Relaxed structures from a DFT study of these cases:
- a 2-atom Pd cluster on monolayer MoSe2
- a single Pd adatom on monolayer MoSe2
- a 3-atom Pd cluster on monolayer MoSe2
- a 4-atom Pd cluster on monolayer MoSe2
- a 5-atom Pd cluster on monolayer MoSe2
- a 6-atom Pd cluster on monolayer MoSe2

They can include metastable forms and reference structures, such as a clean host or a free molecule. Learned potentials proposed many of the starting structures, and made any amorphous part.

A slab (Mo16PdSe32), relaxed in r2SCAN+rVV10:
49
Lattice="13.2152 0 0 6.6076 11.4447 0 0 0 21.8" pbc="T T F"
Se 1.652 0.959 1.981
Se 4.96 0.956 1.985
Se 8.256 0.956 1.985
Se 11.563 0.958 1.981
Se 3.303 3.815 1.994
Se 6.608 3.811 1.985
Se 9.912 3.816 1.993
Se 4.952 6.674 1.982
Se 8.264 6.674 1.981
Se 6.607 9.537 1.981
Se 9.915 9.535 1.981
Se 13.215 9.536 1.994
Se 16.515 9.535 1.982
Se 13.216 3.85 2.061
Se 11.594 6.658 2.061
Se 14.836 6.658 2.062
Mo 0 0 3.638
Mo 3.303 -0.001 3.636
Mo 6.608 0.001 3.648
Mo 9.913 -0.001 3.637
Mo 4.957 2.861 3.647
Mo 8.259 2.861 3.647
Mo 6.608 5.724 3.637
Mo 4.956 8.584 3.639
Mo 8.259 8.584 3.639
Mo 1.668 2.845 3.659
Mo 11.548 2.845 3.658
Mo 3.326 5.717 3.659
Mo 9.889 5.717 3.659
Mo 11.557 8.605 3.659
Mo 14.873 8.605 3.659
Mo 13.215 5.722 3.759
Se 1.659 0.931 5.303
Se 11.556 0.932 5.303
Se 4.954 0.953 5.298
Se 8.261 0.953 5.299
Se 3.313 3.81 5.313
Se 6.607 3.817 5.298
Se 9.903 3.81 5.313
Se 4.978 6.68 5.303
Se 8.237 6.681 5.303
Se 6.608 9.538 5.293
Se 13.215 9.547 5.313
Se 9.896 9.555 5.303
Se 16.534 9.555 5.303
Se 13.214 3.67 5.374
Se 11.438 6.748 5.374
Se 14.992 6.748 5.374
Pd 13.215 5.722 6.655

A slab (Mo16PdSe32), relaxed in PBEsol:
49
Lattice="13.0708 0 0 6.5354 11.3196 0 0 0 21.5617" pbc="T T F"
Se 4.904 0.945 1.936
Se 8.166 0.945 1.935
Se 1.633 0.95 1.934
Se 11.438 0.951 1.935
Se 3.265 3.775 1.948
Se 6.535 3.769 1.935
Se 9.807 3.775 1.948
Se 4.894 6.6 1.934
Se 8.176 6.601 1.935
Se 6.536 9.433 1.934
Se 9.809 9.428 1.935
Se 13.071 9.429 1.948
Se 16.332 9.428 1.934
Se 13.07 3.813 2.021
Se 11.471 6.584 2.021
Se 14.671 6.584 2.021
Mo 0 0 3.598
Mo 3.266 -0.001 3.593
Mo 6.535 0.002 3.603
Mo 9.804 -0.001 3.593
Mo 1.651 2.814 3.62
Mo 4.903 2.829 3.604
Mo 8.168 2.829 3.603
Mo 11.42 2.814 3.622
Mo 3.29 5.653 3.621
Mo 6.535 5.661 3.593
Mo 9.781 5.653 3.621
Mo 4.901 8.49 3.597
Mo 8.169 8.49 3.598
Mo 11.431 8.512 3.621
Mo 14.71 8.512 3.621
Mo 13.071 5.66 3.729
Se 1.642 0.918 5.269
Se 4.9 0.942 5.262
Se 8.171 0.942 5.262
Se 11.428 0.917 5.269
Se 13.071 3.618 5.343
Se 3.279 3.766 5.28
Se 6.536 3.776 5.262
Se 9.791 3.766 5.28
Se 4.928 6.609 5.269
Se 8.143 6.609 5.269
Se 11.303 6.681 5.343
Se 14.839 6.681 5.343
Se 6.535 9.433 5.259
Se 13.071 9.447 5.28
Se 9.785 9.453 5.269
Se 16.357 9.453 5.269
Pd 13.071 5.66 6.605

A slab (Mo16PdSe32), relaxed in rev-vdW-DF2:
49
Lattice="13.2148 0 0 6.6074 11.4444 0 0 0 21.7994" pbc="T T F"
Se 1.65 0.96 1.965
Se 4.957 0.955 1.966
Se 8.257 0.955 1.965
Se 11.565 0.961 1.966
Se 3.301 3.817 1.978
Se 6.607 3.812 1.966
Se 9.915 3.817 1.978
Se 4.948 6.673 1.965
Se 8.267 6.674 1.966
Se 6.608 9.537 1.966
Se 9.917 9.532 1.966
Se 13.215 9.533 1.978
Se 16.512 9.532 1.965
Se 13.214 3.851 2.052
Se 11.595 6.658 2.052
Se 14.835 6.658 2.052
Mo 0 0 3.639
Mo 3.302 -0.001 3.634
Mo 6.607 0.002 3.642
Mo 9.912 -0.001 3.633
Mo 4.957 2.86 3.643
Mo 8.258 2.86 3.642
Mo 6.607 5.724 3.633
Mo 4.955 8.583 3.638
Mo 8.259 8.583 3.639
Mo 1.669 2.844 3.661
Mo 11.546 2.844 3.662
Mo 3.327 5.715 3.662
Mo 9.888 5.715 3.662
Mo 11.557 8.607 3.662
Mo 14.873 8.607 3.662
Mo 13.215 5.722 3.768
Se 1.661 0.929 5.319
Se 11.554 0.928 5.319
Se 4.955 0.953 5.311
Se 8.26 0.953 5.31
Se 3.316 3.807 5.329
Se 6.608 3.817 5.31
Se 9.897 3.807 5.329
Se 4.982 6.682 5.318
Se 8.232 6.681 5.318
Se 6.607 9.537 5.309
Se 9.893 9.557 5.319
Se 13.215 9.552 5.329
Se 16.537 9.557 5.318
Se 13.216 3.662 5.39
Se 11.431 6.752 5.39
Se 14.999 6.752 5.39
Pd 13.215 5.722 6.682

A slab (Mo16Pd2Se32), relaxed in r2SCAN+rVV10:
50
Lattice="13.2152 0 0 6.6076 11.4447 0 0 0 21.8" pbc="T T F"
Se 1.656 0.962 1.967
Se 4.956 0.951 1.969
Se 8.256 0.962 1.967
Se 11.563 0.966 1.968
Se 3.306 3.838 2.045
Se 6.605 3.838 2.045
Se 9.91 3.822 1.989
Se 13.216 3.822 1.989
Se 8.234 6.656 2.043
Se 11.563 6.667 1.99
Se 14.893 6.656 2.043
Se 6.62 9.543 1.964
Se 9.909 9.525 1.978
Se 13.218 9.525 1.978
Se 16.507 9.543 1.964
Se 4.956 6.655 2.09
Mo 0.004 0.006 3.62
Mo 9.907 0.006 3.62
Mo 8.274 2.844 3.649
Mo 14.852 2.844 3.649
Mo 11.563 2.864 3.64
Mo 11.563 8.579 3.641
Mo 18.171 8.65 3.63
Mo 9.911 11.439 3.627
Mo 13.216 11.439 3.626
Mo 4.956 2.823 3.659
Mo 6.624 5.717 3.739
Mo 9.924 5.721 3.661
Mo 13.203 5.721 3.661
Mo 16.502 5.717 3.739
Mo 8.261 8.595 3.651
Mo 14.866 8.595 3.651
Se 1.645 0.932 5.29
Se 4.956 0.907 5.297
Se 8.267 0.932 5.29
Se 11.563 0.952 5.28
Se 9.917 3.806 5.306
Se 13.209 3.806 5.306
Se 11.563 6.684 5.315
Se 9.919 9.548 5.296
Se 13.208 9.548 5.296
Se 6.615 9.573 5.294
Se 16.511 9.573 5.294
Se 3.298 3.68 5.358
Se 6.613 3.68 5.358
Se 8.352 6.727 5.377
Se 14.775 6.727 5.378
Se 4.956 6.843 5.353
Pd 3.391 5.679 6.728
Pd 6.52 5.679 6.728

A slab (Mo16Pd2Se32), relaxed in r2SCAN+rVV10:
50
Lattice="13.2152 0 0 6.6076 11.4447 0 0 0 21.8" pbc="T T F"
Se 11.563 0.95 1.97
Se 1.647 0.962 1.968
Se 4.956 0.967 1.968
Se 8.264 0.961 1.968
Se 3.303 3.822 1.989
Se 6.608 3.822 1.989
Se 9.913 3.836 2.042
Se 13.213 3.836 2.042
Se 4.956 6.667 1.992
Se 8.283 6.657 2.041
Se 14.844 6.657 2.041
Se 6.61 9.524 1.981
Se 9.898 9.543 1.963
Se 13.229 9.544 1.963
Se 16.517 9.525 1.981
Se 11.563 6.658 2.083
Mo 3.299 0.006 3.62
Mo 6.612 0.006 3.621
Mo 1.666 2.845 3.649
Mo 8.246 2.845 3.649
Mo 4.956 2.864 3.641
Mo 4.956 8.579 3.644
Mo 11.563 8.651 3.627
Mo 6.608 11.439 3.628
Mo 16.519 11.439 3.629
Mo 11.563 2.824 3.658
Mo 3.315 5.722 3.662
Mo 6.597 5.721 3.662
Mo 9.896 5.718 3.733
Mo 13.231 5.718 3.733
Mo 8.258 8.593 3.652
Mo 14.868 8.594 3.652
Se 1.659 0.933 5.292
Se 8.252 0.934 5.292
Se 11.563 0.909 5.298
Se 4.955 0.952 5.281
Se 3.309 3.806 5.307
Se 6.603 3.805 5.307
Se 4.956 6.683 5.318
Se 11.563 6.842 5.346
Se 6.601 9.547 5.299
Se 16.525 9.547 5.299
Se 9.905 9.573 5.293
Se 13.222 9.572 5.293
Se 9.907 3.686 5.356
Se 13.22 3.686 5.356
Se 8.175 6.722 5.378
Se 14.951 6.722 5.378
Pd 10.023 5.677 6.741
Pd 13.104 5.677 6.741

A slab (Mo16Pd2Se32), relaxed in PBEsol:
50
Lattice="13.0708 0 0 6.5354 11.3196 0 0 0 21.5617" pbc="T T F"
Se 4.902 0.941 1.92
Se 1.639 0.953 1.918
Se 8.164 0.953 1.918
Se 11.437 0.958 1.918
Se 9.801 3.781 1.942
Se 13.073 3.781 1.942
Se 11.437 6.593 1.944
Se 6.55 9.438 1.914
Se 9.8 9.419 1.932
Se 13.074 9.419 1.932
Se 16.324 9.438 1.914
Se 3.271 3.8 2.002
Se 6.532 3.8 2.002
Se 8.14 6.58 2
Se 14.734 6.58 2
Se 4.902 6.579 2.051
Mo 0.004 0.006 3.576
Mo 9.799 0.006 3.576
Mo 4.902 2.79 3.619
Mo 8.185 2.813 3.608
Mo 11.437 2.833 3.599
Mo 14.689 2.813 3.608
Mo 9.815 5.658 3.621
Mo 13.059 5.658 3.621
Mo 8.169 8.501 3.612
Mo 11.437 8.485 3.601
Mo 14.705 8.501 3.612
Mo 17.972 8.563 3.587
Mo 9.802 11.314 3.584
Mo 13.071 11.314 3.584
Mo 6.553 5.654 3.707
Mo 16.321 5.653 3.707
Se 11.437 0.941 5.242
Se 1.626 0.92 5.254
Se 4.902 0.892 5.262
Se 8.177 0.92 5.254
Se 3.262 3.626 5.325
Se 6.541 3.626 5.325
Se 9.809 3.763 5.272
Se 13.065 3.763 5.272
Se 11.437 6.612 5.282
Se 8.269 6.658 5.349
Se 14.605 6.658 5.349
Se 4.902 6.787 5.314
Se 9.811 9.445 5.262
Se 13.063 9.445 5.262
Se 6.544 9.473 5.259
Se 16.33 9.473 5.259
Pd 3.357 5.616 6.671
Pd 6.446 5.616 6.671

A slab (Mo16Pd2Se32), relaxed in rev-vdW-DF2:
50
Lattice="13.2148 0 0 6.6074 11.4444 0 0 0 21.7994" pbc="T T F"
Se 6.623 9.546 1.946
Se 16.503 9.546 1.946
Se 4.956 0.949 1.956
Se 1.657 0.962 1.953
Se 8.254 0.962 1.953
Se 11.563 0.968 1.954
Se 3.305 3.833 2.025
Se 6.606 3.833 2.025
Se 9.911 3.822 1.975
Se 13.215 3.822 1.975
Se 8.238 6.657 2.026
Se 11.563 6.668 1.979
Se 14.888 6.657 2.025
Se 9.91 9.523 1.968
Se 13.216 9.523 1.968
Se 4.956 6.659 2.065
Mo 0.005 0.006 3.621
Mo 9.906 0.006 3.621
Mo 8.274 2.846 3.649
Mo 14.852 2.846 3.649
Mo 11.563 2.865 3.643
Mo 11.563 8.578 3.647
Mo 18.17 8.657 3.623
Mo 9.911 11.438 3.63
Mo 13.215 11.438 3.63
Mo 4.956 2.824 3.657
Mo 6.624 5.716 3.731
Mo 9.922 5.721 3.663
Mo 13.204 5.721 3.663
Mo 16.502 5.716 3.731
Mo 8.258 8.593 3.653
Mo 14.868 8.593 3.653
Se 1.645 0.934 5.308
Se 4.955 0.909 5.315
Se 8.267 0.934 5.308
Se 11.563 0.951 5.296
Se 9.916 3.806 5.324
Se 13.21 3.806 5.324
Se 11.563 6.681 5.335
Se 4.955 6.84 5.345
Se 9.915 9.546 5.316
Se 13.211 9.546 5.316
Se 6.613 9.573 5.309
Se 16.513 9.573 5.309
Se 3.3 3.689 5.369
Se 6.611 3.689 5.369
Se 8.337 6.718 5.393
Se 14.789 6.718 5.393
Pd 3.429 5.677 6.787
Pd 6.483 5.678 6.787

A slab (Mo16Pd3Se32), relaxed in r2SCAN+rVV10:
51
Lattice="13.2152 0 0 6.6076 11.4447 0 0 0 21.8" pbc="T T F"
Se 1.628 0.96 1.997
Se 4.954 0.955 2.018
Se 8.285 0.961 1.993
Se 11.564 0.954 1.994
Se 3.288 3.832 1.998
Se 6.623 3.832 1.998
Se 9.913 3.816 2.003
Se 13.214 3.816 2.002
Se 4.956 6.678 2
Se 8.26 6.675 1.994
Se 11.563 6.674 2.003
Se 14.867 6.675 1.995
Se 6.606 9.536 2
Se 9.904 9.514 1.996
Se 13.222 9.512 1.992
Se 16.521 9.536 1.998
Mo 4.956 2.918 3.636
Mo 9.862 11.416 3.633
Mo 13.266 11.415 3.627
Mo 9.923 0.004 3.656
Mo 13.203 0.005 3.658
Mo 8.265 2.864 3.664
Mo 11.564 2.857 3.658
Mo 14.86 2.865 3.665
Mo 6.618 5.73 3.658
Mo 9.908 5.725 3.659
Mo 13.218 5.724 3.659
Mo 16.509 5.73 3.658
Mo 4.956 8.583 3.656
Mo 8.258 8.57 3.657
Mo 11.564 8.577 3.664
Mo 14.868 8.571 3.656
Se 4.961 0.948 5.177
Se 1.615 0.966 5.345
Se 8.292 0.963 5.341
Se 11.562 0.956 5.323
Se 3.272 3.841 5.347
Se 6.639 3.841 5.347
Se 9.92 3.819 5.315
Se 13.206 3.82 5.317
Se 4.956 6.678 5.31
Se 8.262 6.675 5.324
Se 11.564 6.668 5.316
Se 14.864 6.676 5.323
Se 6.606 9.536 5.31
Se 9.904 9.499 5.345
Se 13.223 9.505 5.342
Se 16.52 9.536 5.309
Pd 3.524 0.134 6.886
Pd 6.376 0.135 6.905
Pd 4.953 2.607 6.878

A slab (Mo16Pd3Se32), relaxed in r2SCAN+rVV10:
51
Lattice="13.2152 0 0 6.6076 11.4447 0 0 0 21.8" pbc="T T F"
Se 1.634 0.972 1.995
Se 4.973 0.971 1.994
Se 8.261 0.954 2.002
Se 11.562 0.955 2.002
Se 3.304 3.817 1.999
Se 6.608 3.815 1.995
Se 9.912 3.813 2.002
Se 13.215 3.815 1.995
Se 4.955 6.675 1.999
Se 8.253 6.653 1.998
Se 11.57 6.652 1.995
Se 14.869 6.675 1.999
Se 6.585 9.543 1.998
Se 9.911 9.537 2.019
Se 13.239 9.543 1.994
Se 16.519 9.538 1.995
Mo 3.304 0.059 3.631
Mo 8.21 8.555 3.635
Mo 11.614 8.554 3.631
Mo 6.612 0.003 3.664
Mo 13.21 0.004 3.664
Mo 4.965 2.869 3.657
Mo 8.257 2.862 3.658
Mo 11.566 2.862 3.658
Mo 14.858 2.869 3.657
Mo 3.304 5.722 3.655
Mo 6.605 5.71 3.658
Mo 9.912 5.716 3.665
Mo 13.217 5.711 3.657
Mo 14.878 8.588 3.657
Mo 18.159 8.588 3.658
Mo 16.519 11.442 3.658
Se 9.915 9.54 5.179
Se 1.625 0.979 5.344
Se 4.983 0.978 5.343
Se 8.266 0.958 5.316
Se 11.555 0.958 5.316
Se 3.304 3.818 5.31
Se 6.61 3.812 5.322
Se 9.911 3.805 5.316
Se 13.213 3.814 5.322
Se 8.252 6.636 5.346
Se 11.572 6.64 5.344
Se 4.953 6.675 5.31
Se 14.869 6.675 5.31
Se 13.25 9.548 5.343
Se 16.518 9.54 5.322
Se 6.57 9.55 5.346
Pd 8.479 8.71 6.886
Pd 11.334 8.712 6.9
Pd 9.909 11.181 6.901

A slab (Mo16Pd3Se32, net moment 2 μB), relaxed in r2SCAN+rVV10:
51
Lattice="13.2152 0 0 6.6076 11.4447 0 0 0 21.8" pbc="T T F"
Se 1.644 0.959 1.995
Se 4.962 0.96 1.997
Se 8.261 0.953 2.006
Se 11.561 0.952 2.008
Se 3.305 3.816 2.005
Se 6.611 3.815 2.005
Se 9.909 3.807 2.003
Se 13.216 3.806 1.995
Se 4.957 6.679 2.004
Se 8.252 6.672 1.994
Se 11.565 6.667 1.996
Se 14.876 6.679 1.997
Se 6.599 9.539 2.003
Se 9.904 9.543 1.996
Se 13.226 9.544 1.99
Se 16.519 9.539 2.006
Mo 3.302 0.018 3.646
Mo 13.23 5.712 3.646
Mo 11.575 8.59 3.636
Mo 0.003 0 3.662
Mo 9.91 -0.001 3.666
Mo 4.96 2.862 3.66
Mo 8.26 2.858 3.664
Mo 11.565 2.863 3.662
Mo 14.863 2.859 3.659
Mo 3.307 5.726 3.66
Mo 6.608 5.723 3.661
Mo 9.9 5.718 3.652
Mo 8.25 8.575 3.652
Mo 14.864 8.585 3.659
Mo 18.168 8.585 3.664
Mo 13.215 11.441 3.659
Se 1.655 0.955 5.318
Se 4.953 0.953 5.316
Se 8.256 0.95 5.322
Se 11.564 0.955 5.32
Se 3.304 3.815 5.314
Se 6.608 3.816 5.32
Se 9.911 3.818 5.319
Se 13.217 3.817 5.317
Se 4.956 6.676 5.321
Se 8.261 6.677 5.319
Se 11.57 6.675 5.284
Se 14.865 6.674 5.316
Se 6.61 9.535 5.319
Se 9.914 9.544 5.284
Se 13.205 9.531 5.318
Se 16.514 9.536 5.322
Pd 11.546 7.107 7.596
Pd 10.278 9.307 7.596
Pd 11.146 8.343 9.793

A slab (Mo16Pd3Se32, net moment 2 μB), relaxed in r2SCAN+rVV10:
51
Lattice="13.2152 0 0 6.6076 11.4447 0 0 0 21.8" pbc="T T F"
Se 1.651 0.951 2.005
Se 4.957 0.951 2.005
Se 8.261 0.952 2.006
Se 11.562 0.952 2.006
Se 3.304 3.813 2.005
Se 6.605 3.806 1.996
Se 9.911 3.801 1.987
Se 13.217 3.806 1.996
Se 4.948 6.68 1.995
Se 8.249 6.68 1.995
Se 11.573 6.68 1.995
Se 14.875 6.68 1.995
Se 6.603 9.543 2.004
Se 9.911 9.546 1.997
Se 13.22 9.543 2.004
Se 16.519 9.539 2.007
Mo 6.592 5.715 3.646
Mo 9.911 5.708 3.632
Mo 13.232 5.715 3.646
Mo 3.304 0.001 3.663
Mo 6.611 0.002 3.665
Mo 9.912 0.001 3.665
Mo 13.212 0.002 3.665
Mo 1.65 2.858 3.66
Mo 4.957 2.858 3.66
Mo 8.263 2.864 3.659
Mo 11.56 2.864 3.658
Mo 16.519 5.727 3.658
Mo 4.957 8.582 3.662
Mo 8.261 8.596 3.654
Mo 11.562 8.596 3.654
Mo 14.866 8.582 3.662
Se 1.651 0.954 5.321
Se 4.956 0.954 5.321
Se 8.262 0.959 5.322
Se 11.561 0.959 5.322
Se 3.304 3.815 5.314
Se 6.608 3.818 5.316
Se 9.912 3.828 5.318
Se 13.214 3.818 5.316
Se 4.956 6.673 5.317
Se 8.256 6.667 5.284
Se 11.567 6.666 5.284
Se 14.867 6.673 5.317
Se 6.61 9.537 5.319
Se 9.911 9.537 5.32
Se 13.213 9.537 5.319
Se 16.519 9.536 5.32
Pd 8.641 6.304 7.58
Pd 11.179 6.297 7.579
Pd 9.909 5.659 9.698

A slab (Mo16Pd3Se32), relaxed in PBEsol:
51
Lattice="13.0708 0 0 6.5354 11.3196 0 0 0 21.5617" pbc="T T F"
Se 11.437 0.943 1.947
Se 8.196 0.95 1.947
Se 8.169 6.603 1.947
Se 14.705 6.603 1.947
Se 9.796 9.408 1.95
Se 13.078 9.406 1.947
Se 1.609 0.949 1.95
Se 4.9 0.945 1.984
Se 3.25 3.792 1.951
Se 6.552 3.792 1.95
Se 9.804 3.774 1.955
Se 13.07 3.774 1.955
Se 4.902 6.606 1.953
Se 11.437 6.602 1.955
Se 6.533 9.432 1.952
Se 16.341 9.432 1.952
Mo 9.815 0.005 3.616
Mo 13.058 0.004 3.618
Mo 8.174 2.832 3.624
Mo 11.437 2.826 3.616
Mo 14.7 2.833 3.625
Mo 4.902 2.896 3.598
Mo 6.545 5.669 3.617
Mo 9.8 5.662 3.617
Mo 13.074 5.662 3.616
Mo 16.328 5.669 3.618
Mo 4.902 8.49 3.615
Mo 8.167 8.477 3.617
Mo 11.437 8.485 3.624
Mo 14.707 8.477 3.616
Mo 9.746 11.286 3.597
Mo 13.129 11.286 3.591
Se 4.906 0.939 5.121
Se 11.436 0.946 5.289
Se 1.589 0.959 5.316
Se 8.21 0.956 5.313
Se 3.231 3.805 5.316
Se 6.572 3.805 5.316
Se 9.812 3.778 5.281
Se 13.061 3.779 5.281
Se 4.902 6.606 5.276
Se 8.172 6.602 5.289
Se 11.437 6.593 5.281
Se 14.702 6.603 5.289
Se 6.533 9.432 5.276
Se 9.794 9.387 5.316
Se 13.08 9.392 5.313
Se 16.34 9.432 5.275
Pd 3.473 0.121 6.812
Pd 6.324 0.123 6.826
Pd 4.9 2.595 6.807

A slab (Mo16Pd3Se32), relaxed in rev-vdW-DF2:
51
Lattice="13.2148 0 0 6.6074 11.4444 0 0 0 21.7994" pbc="T T F"
Se 1.627 0.958 1.979
Se 4.955 0.955 2.006
Se 8.285 0.959 1.976
Se 11.563 0.955 1.98
Se 3.288 3.833 1.98
Se 6.623 3.833 1.98
Se 9.914 3.817 1.988
Se 13.212 3.817 1.988
Se 4.956 6.678 1.985
Se 8.26 6.675 1.98
Se 11.563 6.672 1.988
Se 14.866 6.675 1.98
Se 6.605 9.536 1.984
Se 9.903 9.513 1.978
Se 13.223 9.512 1.976
Se 16.521 9.536 1.984
Mo 4.956 2.919 3.636
Mo 9.861 11.415 3.633
Mo 13.266 11.415 3.629
Mo 9.922 0.004 3.657
Mo 13.203 0.004 3.658
Mo 8.264 2.863 3.661
Mo 11.563 2.858 3.66
Mo 14.862 2.864 3.662
Mo 6.617 5.731 3.658
Mo 9.908 5.724 3.66
Mo 13.218 5.724 3.66
Mo 16.509 5.731 3.659
Mo 4.956 8.583 3.657
Mo 8.257 8.571 3.658
Mo 11.563 8.579 3.661
Mo 14.868 8.571 3.657
Se 4.959 0.949 5.193
Se 11.562 0.956 5.339
Se 9.917 3.818 5.332
Se 13.209 3.818 5.332
Se 4.956 6.678 5.327
Se 8.261 6.675 5.34
Se 11.563 6.67 5.332
Se 14.864 6.676 5.339
Se 6.606 9.536 5.326
Se 16.52 9.536 5.326
Se 1.618 0.966 5.358
Se 8.29 0.964 5.356
Se 3.274 3.839 5.359
Se 6.637 3.839 5.359
Se 9.905 9.502 5.357
Se 13.221 9.505 5.355
Pd 3.522 0.13 6.94
Pd 4.954 2.612 6.931
Pd 6.381 0.132 6.952

A slab (Mo16Pd3Se32), relaxed in PBEsol:
51
Lattice="13.0708 0 0 6.5354 11.3196 0 0 0 21.5617" pbc="T T F"
Se 1.628 0.948 1.948
Se 4.91 0.948 1.948
Se 13.072 3.766 1.948
Se 8.164 6.6 1.948
Se 14.713 6.608 1.948
Se 13.078 9.438 1.946
Se 8.169 0.942 1.96
Se 11.436 0.943 1.96
Se 3.269 3.774 1.954
Se 6.539 3.774 1.956
Se 9.801 3.769 1.956
Se 4.904 6.606 1.956
Se 11.436 6.596 1.959
Se 6.53 9.433 1.956
Se 9.797 9.436 1.959
Se 16.337 9.434 1.96
Mo 0.003 -0.001 3.62
Mo 3.269 0.02 3.607
Mo 9.802 -0.001 3.623
Mo 1.632 2.829 3.616
Mo 4.905 2.831 3.616
Mo 8.169 2.828 3.622
Mo 11.438 2.833 3.62
Mo 3.27 5.662 3.616
Mo 6.536 5.66 3.619
Mo 9.787 5.655 3.618
Mo 13.089 5.65 3.607
Mo 8.157 8.478 3.618
Mo 11.45 8.497 3.607
Mo 14.7 8.49 3.619
Mo 17.97 8.49 3.622
Mo 13.069 11.315 3.619
Se 1.636 0.947 5.282
Se 4.901 0.947 5.283
Se 8.166 0.94 5.285
Se 11.438 0.944 5.283
Se 3.269 3.774 5.278
Se 6.534 3.773 5.283
Se 9.801 3.772 5.286
Se 13.075 3.773 5.282
Se 4.901 6.602 5.283
Se 8.165 6.601 5.291
Se 11.445 6.596 5.252
Se 14.707 6.601 5.283
Se 6.533 9.432 5.286
Se 9.802 9.444 5.252
Se 13.063 9.429 5.293
Se 16.334 9.432 5.285
Pd 11.462 7.077 7.569
Pd 10.226 9.217 7.569
Pd 11.068 8.276 9.689

A slab (Mo16Pd3Se32, net moment 1 μB), relaxed in rev-vdW-DF2:
51
Lattice="13.2148 0 0 6.6074 11.4444 0 0 0 21.7994" pbc="T T F"
Se 1.645 0.959 1.979
Se 4.963 0.96 1.98
Se 8.26 0.953 1.99
Se 11.562 0.953 1.993
Se 3.305 3.816 1.987
Se 6.611 3.815 1.987
Se 9.909 3.808 1.986
Se 13.216 3.806 1.979
Se 4.957 6.678 1.987
Se 8.253 6.672 1.978
Se 11.564 6.668 1.987
Se 14.875 6.679 1.98
Se 6.601 9.538 1.986
Se 9.904 9.542 1.987
Se 13.225 9.543 1.975
Se 16.518 9.538 1.991
Mo 3.303 0.021 3.647
Mo 13.233 5.711 3.646
Mo 11.577 8.591 3.642
Mo 0.003 -0.001 3.662
Mo 9.91 -0.001 3.664
Mo 4.959 2.862 3.658
Mo 8.259 2.859 3.663
Mo 11.564 2.864 3.662
Mo 14.864 2.86 3.658
Mo 3.306 5.725 3.658
Mo 6.608 5.723 3.659
Mo 9.895 5.716 3.655
Mo 8.246 8.573 3.655
Mo 14.863 8.584 3.659
Mo 18.169 8.584 3.663
Mo 13.214 11.441 3.659
Se 1.654 0.957 5.333
Se 4.954 0.956 5.332
Se 8.256 0.951 5.336
Se 11.564 0.955 5.334
Se 3.305 3.815 5.329
Se 6.607 3.815 5.334
Se 9.909 3.815 5.335
Se 13.219 3.815 5.333
Se 4.956 6.675 5.334
Se 8.256 6.674 5.337
Se 11.57 6.671 5.297
Se 14.868 6.674 5.332
Se 6.607 9.535 5.335
Se 9.91 9.546 5.297
Se 13.208 9.533 5.337
Se 16.514 9.535 5.336
Pd 11.538 7.112 7.645
Pd 10.275 9.296 7.645
Pd 11.088 8.309 9.82

A slab (Mo16Pd4Se32), relaxed in r2SCAN+rVV10:
52
Lattice="13.2152 0 0 6.6076 11.4447 0 0 0 21.8" pbc="T T F"
Se 1.655 0.952 1.986
Se 4.956 0.959 2.01
Se 8.26 0.96 2.011
Se 11.56 0.952 1.986
Se 3.302 3.814 1.975
Se 6.608 3.814 1.982
Se 9.911 3.815 1.977
Se 13.215 3.818 1.986
Se 4.955 6.677 1.983
Se 8.26 6.677 1.982
Se 11.558 6.675 2.011
Se 14.872 6.674 2.01
Se 6.608 9.537 1.977
Se 9.908 9.533 2.011
Se 16.524 9.534 2.011
Se 13.216 9.538 2.092
Mo 1.654 2.862 3.641
Mo 4.943 2.875 3.644
Mo 8.271 2.875 3.645
Mo 11.561 2.862 3.641
Mo 3.31 5.705 3.644
Mo 6.607 5.722 3.636
Mo 9.905 5.706 3.645
Mo 4.974 8.586 3.645
Mo 8.242 8.586 3.645
Mo 6.607 11.442 3.641
Mo 3.291 0.006 3.659
Mo 9.924 0.007 3.661
Mo 6.607 0.075 3.69
Mo 13.214 5.708 3.659
Mo 11.499 8.546 3.691
Mo 14.932 8.546 3.69
Se 13.216 9.538 5.212
Se 1.633 0.964 5.303
Se 11.582 0.965 5.304
Se 3.302 3.814 5.307
Se 6.607 3.825 5.296
Se 9.915 3.813 5.307
Se 13.215 3.794 5.303
Se 4.964 6.67 5.296
Se 8.251 6.671 5.296
Se 6.608 9.542 5.307
Se 4.883 1.016 5.354
Se 8.332 1.015 5.357
Se 11.547 6.583 5.357
Se 14.884 6.582 5.354
Se 9.822 9.57 5.357
Se 16.608 9.569 5.357
Pd 11.711 8.669 6.804
Pd 14.721 8.661 6.803
Pd 13.211 11.278 6.805
Pd 13.224 9.541 8.763

A slab (Mo16Pd4Se32), relaxed in r2SCAN+rVV10:
52
Lattice="13.2152 0 0 6.6076 11.4447 0 0 0 21.8" pbc="T T F"
Se 4.943 0.938 2.012
Se 8.247 0.944 1.991
Se 1.673 0.963 1.992
Se 11.555 0.959 1.971
Se 3.304 3.805 2.001
Se 6.605 3.769 1.963
Se 9.913 3.805 1.969
Se 13.226 3.822 1.989
Se 4.951 6.679 2
Se 8.296 6.7 2.012
Se 11.582 6.69 1.992
Se 14.858 6.683 2.004
Se 13.197 9.533 2.013
Se 6.64 9.554 2.024
Se 16.486 9.554 1.982
Se 9.89 9.525 2.064
Mo 9.901 0.007 3.647
Mo 13.218 0.05 3.637
Mo 8.257 2.85 3.641
Mo 11.563 2.861 3.629
Mo 6.65 5.666 3.593
Mo 9.952 5.702 3.634
Mo 16.492 5.706 3.645
Mo 18.148 8.642 3.618
Mo 3.298 0.006 3.687
Mo 1.657 2.857 3.656
Mo 4.959 2.851 3.66
Mo 13.213 5.728 3.658
Mo 8.252 8.577 3.723
Mo 11.564 8.576 3.687
Mo 14.857 8.59 3.666
Mo 13.211 11.442 3.665
Se 5.014 6.687 5.183
Se 1.643 0.969 5.326
Se 4.962 0.956 5.329
Se 8.26 0.959 5.312
Se 11.552 0.978 5.295
Se 3.307 3.784 5.346
Se 6.612 3.793 5.323
Se 9.924 3.794 5.291
Se 13.21 3.812 5.299
Se 8.296 6.534 5.328
Se 11.567 6.66 5.325
Se 14.842 6.692 5.347
Se 13.215 9.543 5.332
Se 16.485 9.561 5.341
Se 6.524 9.654 5.338
Se 9.95 9.559 5.4
Pd 8.061 8.457 6.749
Pd 3.578 5.887 6.875
Pd 5.001 8.377 6.929
Pd 6.428 5.985 7.03
